Simulation summary

crystal, space group, system, theory, remark, result
fluorite-type ScH2, -, "O replacing H, 3.12% O doping", DFT (r2SCAN), -, electronic density of states near the Fermi level (within about 0.4 eV) 0.228 states/eV per atom
ScSbGa2YN5, Imm2, -, PET-OMAD-S (machine-learned potential), doubtful: the cell and its end members may not have kept one structure, mixing energy relative to Sc2Ga2YN5 and Sb2Ga2YN5 in the I-4m2 structure -0.972 meV per atom
LiFeSSe, P3m1, "(11-20) surface, 5.3 Å film", DFT (PBEsol), doubtful, work function Φ 4.84 eV
(100)-oriented CaAg surface, Cmcm, 6.1-Å-thick slab, DFT (PBEsol), -, electronic density of states near the Fermi level (within about 0.2 eV) 0.675 states/eV per atom